Compound, Symmetry, System, Theory, Remark, Result
amorphous In-Ga-Zn oxide (In:Ga:Zn = 5:1:3), -, "O atom (of a hydroxyl; neighbours Zn at 2.03 Å (which has 3 O), In at 2.18 Å (5 O), In at 2.36 Å (6 O); H at 1.002 Å; 1.0 Å from the defect) at interstitial H (charge -1; as a hydroxyl; nearest metals Zn at 2.4 Å, In at 2.6 Å, Zn at 2.6 Å, In at 2.7 Å and Zn at 2.9 Å)", HSE06 on r²SCAN geometries, "such values missed their lab check; a learned potential made the glass; it may ionize in a larger cell; metals trap two of the electrons, and in HSE06 such forms are almost never as stable as charge +1; includes a lasting rearrangement of the glass", C_Q (e²qQ/h) of ¹⁷O -3.98 MHz; EFG asymmetry parameter η 0.58
transition state for diffusion of C into the stepped Ir(211) surface, -, "C coverage 1.4 atoms/nm², between the most stable surface site and the most stable subsurface site up to 2.15 Å deep", rev-vdW-DF2, -, C height above the topmost atoms of the clean surface -0.60 Å; nearest-neighbor C–Ir distance 1.84 Å; Bader charge on C -0.38 e
wurtzite GaN, P63mc, "Ge on N's site, charge 0, spin 1/2, about C1 symmetry, nucleus: Ga with 4 N at 1.93 to 1.95 Å, 4.94 Å from the atom with the most spin", hybrid DFT (HSE06), the isotropic part lacks core polarization, isotropic hyperfine parameter a(⁶⁹Ga) 25.0 MHz; ⁶⁹Ga anisotropic hyperfine parameter b (A∥ = a + 2b) 2.89 MHz
SnF4(001), -, "reaction Sn* + 4 F* + CH3OH(g) → Sn vacancy + SnF3(OCH3)(g) + HF(g) at a top Sn atom (originally bonded to 6 F), 1.65 nm² cell", rev-vdW-DF2//r²SCAN+rVV10, r2SCAN+rVV10 missed its lab check on which materials etch, net reaction energy per atom removed 3.46 eV
CH3CH2C(O)CHCCHC(ads) → CH3CHC(O)CHCCHC(ads) + H(ads) on the Ru(0001) surface, -, -, r²SCAN+rVV10//rev-vdW-DF2, the same calculation in rev-vdW-DF2 missed its lab check, transition-state energy relative to the adsorbed reactant 0.37 eV
gas-phase dissociation RuCp(SiH3)(CO)2 → Ru(SiH3)(CO)2 + Cp, -, -, PBE0-D3(BJ)//ωB97X-D3(BJ), not checked against measurements, dissociation energy at 0 K 4.54 eV
amorphous oxide with a metal composition of In:Ga:Zn = 1:3:6, -, "In atom (neighbours O at 2.05, 2.12, 2.15, 2.25 and 2.27 Å; nearest metal Zn at 3.01 Å; 2.6 Å from the defect) at an O vacancy (charge +1; the missing O was bonded to 3 In and 1 Zn; nearest metals In at 2.3 Å, Zn at 2.5 Å, In at 2.5 Å, In at 2.6 Å and In at 3.0 Å)", LAK on r²SCAN geometries, not checked against measurements; a learned potential made the glass; it may ionize in a larger cell; the isotropic part lacks core polarization; this form is never the stable one in HSE06, isotropic part of the ¹¹⁵In hyperfine tensor 318 MHz; principal ¹¹⁵In hyperfine coupling constant of least magnitude 309 MHz; intermediate-magnitude principal value of the ¹¹⁵In hyperfine tensor 312 MHz; A_max(¹¹⁵In) (hyperfine principal value of largest magnitude) 332 MHz
amorphous-phase InGaZnO4, -, "Ga atom (bonded to 4 O; 3.52 Å from the defect) at an O vacancy holding one H (charge -1; as H on metal; the missing O was bonded to 3 In and 1 Zn; nearest metals Zn at 1.6 Å, In at 1.9 Å, In at 2.4 Å, In at 2.4 Å and Ga at 3.5 Å)", LAK on r²SCAN geometries, "such values missed their lab check; a learned potential made the glass; metals trap two of the electrons, and in HSE06 such forms are almost never as stable as charge +1", ⁷¹Ga QCC (C_Q) 13.1 MHz
"HCl-dosed SiO2 (101) surface (α-cristobalite, initially 4.9 ≡Si-OH per nm², all single silanols) after adsorption of 1.2 HCl per nm²", -, lateral cell area of 1.63 nm², HSE06//r²SCAN+rVV10, -, "valence band edge of the slab, referenced to the vacuum level -7.99 eV; absolute conduction band edge energy of the slab (vacuum scale) -1.61 eV"
cubic boron monoarsenide, "F-43m, no. 216", "interstitial O atom, electrically neutral", DFT (r2SCAN), "rough, as an atom is too loosely held to be harmonic", k_stretch(O–B) for the nearest B 27.7 eV/Å²; k_stretch(O–As) for the nearest As 25.5 eV/Å²; k_stretch(O–As) for the 2nd closest As atom to O 4.3 eV/Å²; bond-stretching force constant between oxygen and each of its 2nd to 3rd closest boron atoms 2.5 eV/Å²
uncovered (111) face of copper, -, "Si atom (bonded to 2 Cl, and to 3 Cu of the surface) of intact adsorbed SiCl2, coverage 1.14 × 10¹⁴ cm⁻²", r²SCAN on r²SCAN+rVV10 geometries, "at best metastable, as a reacted form is lower", "ground-state Bader charge of Si 1.54 e; QTAIM charge of Si in the presence of the core hole, including the hole's charge 0.75 e; core-hole-induced increase in the adsorbate's Bader electron count (overestimates CT) 1.36"
amorphous VN (a-VN), -, "spin-restricted, neighbours counted up to 0.45 Å beyond the summed covalent radii", DFT (r2SCAN), a learned potential made the glass, average number of V atoms in the first coordination shell of N 4.97; average number of N atoms in the first coordination shell of V 4.97; mean number of V neighbours of V 9.50